Calculated properties

Calculations on the band of the Si-O stretch of O bonded to Hf and Si (mixed with the Hf-O stretch of O bonded to Hf and Si; one mode per cell) at the reacting site before the step Hf-O-H* + ZnEt2 → Hf-O-ZnEt* + C2H6 (earlier: HfCl4 binds at O-H and loses Cl as HCl, then H2O replaces the grafted group's Cl with OH, releasing HCl (three times)) on low-cristobalite SiO2(101) (single-silanol coverage: 4.9 nm⁻²) (1.6 nm² cell) with r2SCAN+rVV10 (remark: such values missed their lab check in r2SCAN+rVV10) yield a harmonic frequency of 1052 cm-1 and an ω_harm (D in place of H) of 1046 cm-1.

Calculations on the band of the bend of OH bonded to two Hf (mixed with the antisymmetric Mo-O stretch of O bonded to Hf and Mo; the 3rd highest in wavenumber of 4 such; one mode per cell) at the reacting site before the step O-H* + O-MoO2Cl* → (O)2MoO2* + HCl (earlier: MoO2Cl2 binds at O-H and loses Cl as HCl) on hydroxylated m-HfO2(-111) with 2.3 terminal and 2.3 bridging OH groups per nm² (1.3 nm² cell) with DFT-PBEsol (remark: such values missed their lab check in r2SCAN+rVV10; other bonds also changed, which the equation doesn't show) yield a harmonic frequency of 948 cm-1.

With DFT-PBEsol, we obtain for the band of the antisymmetric N-H stretch of NH2 bonded to Si (the higher in wavenumber of 2 such; one mode per cell) at the reacting site before the step N-H* + HfCl4 → N-HfCl3* + HCl on Si3N4 (amorphous, surface NH2: 4.3 nm⁻², surface NH: 4.3 nm⁻²) (1.2 nm² cell) (remark: such values missed their lab check in r2SCAN+rVV10; one small patch, and a learned potential made the glass) a harmonic frequency of 3507 cm-1.

Calculations on a nitrogen–copper defect pair (N_O–Cu_i) in sapphire (Al2O3) (charge 0, C1 symmetry, local vibrational mode: the only one) with PBEsol at r2SCAN's lattice (remark: its lab check passed, but had no case like this; may lie within the host's longitudinal optical band) yield a harmonic vibrational frequency of 881 cm-1.

With DFT-PBEsol, we obtain for the band of the in-plane vibration of H bonded to three Mo (the highest in wavenumber of 3 such; 2 modes per cell) at the reacting site after the step SiH2* → SiH* + H* (earlier: SiH4 dissociates at its bond to H, then the fragment gives H to the face) on bare Mo(110) (1.1 nm² cell) (remark: such values missed their lab check in r2SCAN+rVV10; the product may have lower forms) an intensity-weighted ⟨ν̃_harm⟩ of 934 cm-1.

With DFT-r2SCAN, we obtain for N on O's site next to N on O's site in rutile SnO2 (P42/mnm) (charge +2, C1 symmetry, local vibrational mode: the only one, mainly a stretch of N-N) (remark: its lab check passed, but had no case like this) a harmonic vibrational frequency of 1324 cm-1 and a vibrational frequency in the harmonic approximation with both defect N atoms labeled as ¹⁵N rather than ¹⁴N of 1280 cm-1.

With DFT-PBEsol, we obtain for the band of the antisymmetric Ru-O stretch of O bonded to In and three Ru (2 modes per cell) at the reacting site after the step InMe3 → InMe2* + Me* on Ru(0001) with a (2×2) O adlayer at quarter-monolayer coverage in hcp hollows (1.0 nm² cell) (remark: such values missed their lab check in r2SCAN+rVV10; another conformer than in r2SCAN+rVV10; the product may have lower forms) an intensity-weighted ⟨ν̃_harm⟩ of 375 cm-1.

With HSE06 at r2SCAN's lattice, we obtain for an aluminum–aluminum defect pair (Al_Y–Al_Y) in cubic Y2O3 (charge 0, C1 symmetry, local vibrational mode: the 2nd highest of 3, mainly a stretch of O-Al) (remark: its lab check passed, but had no case like this; the structure may be metastable in r2SCAN; may lie within the host's longitudinal optical band) a harmonic vibrational frequency of 644 cm-1.

With PBEsol at r2SCAN's lattice, we obtain for P on Si's site next to interstitial N in 4H-SiC (P63mc) (4H polytype, charge +1, C1 symmetry, local vibrational mode: the highest of 4, mainly a stretch of C-N) a harmonic vibrational frequency of 1359 cm-1.

Calculations on F on O's site next to Si on Ge's site in rutile GeO2 (P42/mnm) (charge +1, C2v symmetry, local vibrational mode: the 2nd highest of 2, in a phonon gap) with HSE06 at r2SCAN's lattice (remark: its lab check passed, but had no case like this; may lie within the host's longitudinal optical band) yield a harmonic vibrational frequency of 478 cm-1.

With rev-vdW-DF2, we obtain for the band of the symmetric N-C stretch of CH2 bonded to C and N (mixed with the C-C stretch of CH3 bonded to C; rock of CH3 bonded to C; the higher in wavenumber of 2 such; one mode per cell) at the reacting site after the step Si-H* + Hf(NEt2)4 → Si-Hf(NEt2)3* + HNEt2 on 2×1-reconstructed (100) face of silicon with one hydrogen atom chemisorbed on every dimer atom (1.2 nm² cell) (remark: the product may have lower forms) a harmonic frequency of 862 cm-1.

With rev-vdW-DF2, we obtain for the band of the symmetric C-H stretch of CH3 bonded to C (one mode per cell) at the reacting site after the step Ru(EtCp)2 → C14H17Ru* + H* (Ru(EtCp)2 dissociates at a C-H bond of an ethyl's CH3) on clean (111) surface of iridium (1.0 nm² cell) (remark: such values missed their lab check in r2SCAN+rVV10; the product may have lower forms) a harmonic frequency of 2918 cm-1.

With DFT-PBEsol, we obtain for the band of the antisymmetric Zn-F stretch of F bonded to three Zn (mixed with the skeletal bend at Zn bonded to four F and O; skeletal bend at Zn bonded to two F and two O; 10 modes per cell) on fluorinated wurtzite ZnO(10-10), with 11.9 F per nm² (1.3 nm² cell) (remark: such values missed their lab check in r2SCAN+rVV10; less sure, as it couples to atoms that were held) an intensity-weighted ⟨ν̃_harm⟩ of 359 cm-1.

Calculations on the band of the rock of CH3 bonded to N (mixed with the rock of CH3 bonded to C; rock of CH2 bonded to C and N; the higher in wavenumber of 2 such; one mode per cell) at the reacting site after the step Ge-H* + Hf(NEtMe)4 → Ge-NEtMe* + HfH(NEtMe)3 on 2×1-reconstructed (100) face of germanium with one hydrogen atom chemisorbed on every dimer atom (1.3 nm² cell) with DFT-PBEsol (remark: the product may have lower forms) yield a harmonic frequency of 1170 cm-1.

Calculations on N on P's site next to S on P's site in zinc-blende InP (F-43m) (charge +1, Cs symmetry, local vibrational mode: the 3rd highest of 3) with PBEsol at r2SCAN's lattice yield an ω_harm (64-site cell, 1 k-point) of 405 cm-1.

Calculations on a fluorine–fluorine defect pair (F_i–F_i) in α-GaN (charge -1, Cs symmetry, local vibrational mode: the 4th highest of 4 found about its light atoms, in a phonon gap) with DFT-r2SCAN (remark: its lab check passed, but had no case like this) yield a harmonic vibrational frequency of 351 cm-1.